{"formula": "HCl adsorbed on Al/Ir-terminated IrAl(110) precovered with 7.8 Cl per nm²", "case": "1.02 nm² cell", "xc": "rev-vdW-DF2", "remark": "this method missed its lab check on clean surfaces", "adsorption energy (negative values indicate binding) [eV]": -0.16, "change in adsorption energy relative to the clean surface (positive = weaker binding) [eV]": 0.11}
{"formula": "CH2C on Al/Rh-terminated RhAl(110) at an initial Al adatom coverage of 15.8 × 10¹⁴ cm⁻²", "case": "A = 1.01 nm²", "xc": "rev-vdW-DF2", "remark": "the surface itself rearranges", "Δφ on adsorption [eV]": -0.02, "highest harmonic wavenumber of the adsorbate [1/cm]": 3021}
{"formula": "monoclinic zirconia", "sg": "#14", "case": "O-site vacancy neighboring substitutional Ti on the Zr site, charge +1, spin 1/2, on the O site with 3 Zr at a mean 2.09 Å, about C1 symmetry, nucleus: Zr with 6 O at 2.00 to 2.25 Å, 3.59 Å from the atom with the most spin", "xc": "PBEsol on HSE06 geometries", "remark": "not checked against measurements", "⁹¹Zr quadrupole coupling constant C_Q [MHz]": -48.2}
{"formula": "(101)-oriented alpha-cristobalite SiO2 with 4.9 Q3 Si-OH surface sites per nm²", "case": "band of the bend of OH bonded to Si (mixed with the Si-O stretch of OH bonded to Si; motion of the slab's own bonds; the higher in wavenumber of 2 such; one mode per cell) at the reacting site before the step O-MoOCl3* + H → O-MoOCl2* + HCl (earlier: MoOCl4 binds at O-H and loses Cl as HCl), simulation cell of 1.6 nm²", "xc": "r2SCAN+rVV10", "remark": "such values missed their lab check in r2SCAN+rVV10", "harmonic frequency [1/cm]": 982}
{"formula": "AlH(CH3)/NiAl(110) adsorption system (Al/Ni-terminated, 3.2 CH2CHCH2/nm² preadsorbed)", "case": "A = 0.94 nm²", "xc": "rev-vdW-DF2", "Bader charge on the adsorbate (net) [e]": 0.53, "Δφ on adsorption [eV]": 0.02, "highest harmonic wavenumber of the adsorbate [1/cm]": 3005}
{"formula": "transition state of the gas-phase protolysis Cu(P(CH3)3)(acac) + HCl → Cu(P(CH3)3)Cl + Hacac", "case": "singlet path; Hacac: acetylacetone (enol), acac: acetylacetonate", "xc": "ωB97X-D3(BJ)", "breaking Cu–O bond length [Å]": 2.02, "Mayer bond order (MBO) of the Cu–O bond being broken": 0.53, "breaking H–Cl bond length [Å]": 1.81, "Mayer bond order (MBO) of the H–Cl bond being broken": 0.34, "incipient Cu–Cl bond distance [Å]": 2.87, "Mayer bond order of the forming Cu-Cl bond": 0.16}
{"formula": "hexagonal gallium nitride", "case": "interstitial Rh atom, charge -1, atom: N with 3 Ga at 1.85 to 1.95 Å and 1 Rh at 2.08 Å, 2.1 Å from the defect", "xc": "r2SCAN", "ground-state q_Bader(N) [e]": -1.51, "N Bader charge variation ΔQ with respect to the perfect lattice [e]": 0.10}
{"formula": "conversion of [Co(H2O)6]²⁺ to [Co(C6H15NO3)(H2O)2]²⁺ in water with uptake of one C6H15NO3 and loss of 4 H2O", "case": "ligand, in any protonation state: triethanolamine", "xc": "ωB97M-V/SMD//B3LYP-D4 with no outer waters", "remark": "this method missed its lab check; the method's mean absolute error on like measurements is 9.3 log units", "common logarithm of the equilibrium binding constant at 25 °C": 10.0, "standard-state reaction Gibbs free energy (25 °C) [kJ mol⁻¹]": -57.3}
{"formula": "orthorhombic Hf0.5Zr0.5O2 between W(001) electrodes with 6.0 more O per nm²", "case": "O atom (bonded to 2 Zr at 2.06 to 2.49 Å and 2 Hf at 2.16 to 2.23 Å; 2.3 Å from the defect's centre; 4.3 Å into the orthorhombic Hf0.5Zr0.5O2 from the electrode's outer plane that the polarization points towards) at an O vacancy (2.1 Å into the orthorhombic Hf0.5Zr0.5O2 from the electrode's outer plane that the polarization points towards) in a stack", "xc": "r2SCAN", "remark": "one small model of the interface; the stack has a lower, rebuilt form", "Bader partial charge q of oxygen (ground state) [e]": -1.39, "number of electrons gained by the core-ionized atom in bands within ~1 eV of E_F": 0.00}
{"formula": "an O vacancy near the interface of SiO2 on the polar faces of 4H-SiC", "case": "0.7 Å into the amorphous SiO2 from interface 2, the C face, (000-1), of 4H-SiC against SiO2", "xc": "TASK", "remark": "one site in one model; one charge is only metastable; the same calculation in HSE06 missed its lab check", "position of the +1/0 charge transition level relative to the valence-band maximum of 4H-SiC [eV]": -0.74, "position of the 0/-1 charge transition level relative to the valence-band maximum of 4H-SiC [eV]": 3.55}
{"formula": "amorphous In-Ga-Zn oxide (In:Ga:Zn = 1:2:1)", "case": "O atom (bonded to 2 Ga and 1 Zn; 3.09 Å from the defect) at an O vacancy (charge +2; the missing O was bonded to 1 In and 2 Zn; nearest metals Zn at 2.0 Å, In at 2.0 Å, Zn at 2.1 Å, Ga at 3.5 Å and In at 3.7 Å)", "xc": "LAK on r2SCAN geometries", "remark": "such values missed their lab check; a learned potential made the glass; includes a lasting rearrangement of the glass", "¹⁷O quadrupolar coupling constant C_Q [MHz]": 5.80}
{"formula": "In-Ga-Zn oxide (amorphous, 1:4:1 metal atomic ratio)", "case": "In atom (bonded to 6 O at 2.05 to 2.40 Å), pristine, quenched model 5", "xc": "HSE06 on r2SCAN geometries", "remark": "such values missed their lab check, which had only other elements; a learned potential made the glass", "¹¹⁵In nuclear quadrupole coupling constant (C_Q) [MHz]": -300}
{"formula": "loss of one H atom from adsorbed CH3CH(CH3)CH(CH3)CH3 to the Al/Ru-terminated RuAl(110) surface, leaving CH3CH(CH3)C(CH3)CH3* and H*", "xc": "rev-vdW-DF2", "remark": "not checked against measurements", "ΔE of reaction with adsorbates at infinite separation [eV]": 0.24}
{"formula": "the aqueous cleavage of the Si-N bond of Si(NH2)2-NH in the ring Si(NH2)2NH(SiH2NH)3 (a cluster model of silicon nitride) by water (helped by H3PO4)", "case": "3 further explicit waters, etchant at 1 mol/L, associative path", "xc": "PBE0-D3(BJ)/SMD//B3LYP-D4", "remark": "this method missed its lab check", "ΔG(TS7) vs. separated reactants, H transfer, T = 25 °C [kJ mol⁻¹]": -27.1, "G(Int7, adduct) − G(separated reactants) at 25 °C [kJ mol⁻¹]": -28.5, "Gibbs energy of the eighth transition state relative to the separated reactants (Si-N breaks, 25 °C) [kJ/mol]": -10.5, "relative Gibbs energy of the post-reaction complex (25 °C, separated reactants as zero) [kJ mol⁻¹]": -85.1}
{"formula": "amorphous InGaZnO4 cooled from the melt at 3 K/ps", "case": "Zn atom (bonded to 5 O; 2.50 Å from the defect) at interstitial H (charge +1; as a hydroxyl; nearest metals Zn at 2.3 Å, Zn at 2.4 Å, Zn at 2.5 Å, Ga at 2.6 Å and In at 2.9 Å)", "xc": "r2SCAN", "remark": "such values missed their lab check; a learned potential made the glass; includes a lasting rearrangement of the glass; the sign means little, as η is near 1", "electric quadrupole interaction constant C_Q(⁶⁷Zn) [MHz]": -10.8, "asymmetry parameter η of the electric field gradient tensor": 0.98}
{"formula": "Ni3Si", "sg": "Pm-3m", "case": "interstitial Pt", "xc": "RPBE on r2SCAN geometries", "remark": "not checked against measurements; it pushes an atom of Ni off its site", "heat of solution of Pt from bulk platinum [eV]": 3.11}
{"formula": "AbC/BcA-stacked SnSSe over PtSe2 (Se, Sn and S planes from the bottom up)", "case": "site order bottom to top, uppercase = anion, coherently strained layers", "xc": "optB86b-vdW", "remark": "not checked against measurements", "vacuum-aligned VBM (upper-side vacuum) [eV]": -5.994, "vacuum-aligned CBM (top-side vacuum reference) [eV]": -5.552}
{"formula": "orthorhombic hafnium oxide", "sg": "#29", "case": "substitutional Mg on the Hf site neighboring substitutional F on the O site, lowest-energy configuration for each charge state", "xc": "DD-r2SCAN", "remark": "not checked against measurements", "minimum principal component of the elastic dipole tensor, charge state -1, Fermi level at the valence band maximum (positive for expansion) [eV]": -1.6, "intermediate principal double-force moment of the defect (elastic dipole, positive = expansive), charge -1, Fermi level at the top of the valence band [eV]": 1.4, "elastic dipole tensor, max. principal value (q = -1, E_F at VBM, > 0 for expansion) [eV]": 3.5}
{"formula": "clean InP(110) surface", "case": "reaction Sb(CH3)3(g) → Sb(CH3)2* + CH3* (dissociative adsorption; Sb(CH3)2 goes to the P atom and CH3 to the In atom) at two top atoms that face each other across a trough (bare In and bare P), simulation cell of area 1.47 nm²", "xc": "r2SCAN+rVV10", "remark": "charges from the smooth valence density", "QTAIM charge on the reacting In atom at the transition state [e]": 0.97, "QTAIM charge on the reacting P atom at the transition state [e]": -0.89, "QTAIM charge on the reacting Sb atom at the transition state [e]": 1.04, "QTAIM charge on the reacting C atom at the transition state [e]": -0.45}
{"formula": "Be-doped wurtzite ZnO with Be on 8.33% of cation sites", "case": "(0001) thin film, +3% epitaxial strain, one Zn44Be4O48 SQS supercell, lowest unconstrained path found for ferroelectric switching of 48 f.u.", "xc": "HSE06 on r2SCAN+rVV10 geometries", "remark": "not checked against measurements", "polarization reversal barrier [meV per formula unit]": 46.2}
{"formula": "β-gallium oxide", "sg": "#12", "case": "Ga-site vacancy neighboring substitutional Hf on the Ga site, charge -2, on the Ga site with 4 O at 1.84 to 1.87 Å, atom: O with 3 Ga at 1.89 to 1.94 Å, 2.0 Å from the defect", "xc": "HSE06 ΔSCF on r2SCAN geometries", "remark": "such values missed their lab check", "O 1s BE shift referenced to the same crystallographic site in the pristine host [eV]": -1.91, "O 1s XPS chemical shift vs. the mean of all oxygen sites in the defect-free crystal [eV]": -1.81}
{"formula": "hexagonal molybdenum phosphide", "sg": "#187", "case": "interstitial Nb atom", "xc": "RPBE on r2SCAN geometries", "remark": "not checked against measurements; it pushes an atom of Mo off its site", "heat of solution of Nb from bulk niobium [eV]": 6.30}
{"formula": "CaF2", "sg": "Fm-3m", "case": "Li on Ca's site next to a vacancy of Ca, in the lowest form on its migration path", "xc": "r2SCAN", "remark": "the pair may not be bound; not checked against measurements", "minimum principal component of the elastic dipole tensor, charge state -3, Fermi level at the valence band maximum (positive for expansion) [eV]": 12.3, "intermediate principal double-force moment of the defect (elastic dipole, positive = expansive), charge -3, Fermi level at the top of the valence band [eV]": 12.3, "elastic dipole tensor, max. principal value (q = -3, E_F at VBM, > 0 for expansion) [eV]": 12.7}
{"formula": "Bi at the Σ5 (001) twist GB in bcc Mo", "case": "solute on the Mo site 1.7 Å away from the interface plane, boundary area of 0.99 nm² per solute atom", "xc": "r2SCAN", "remark": "this method missed its lab check", "solute segregation energy, referenced to a substitutional site in bulk Mo (negative values favour segregation) [eV]": -1.15}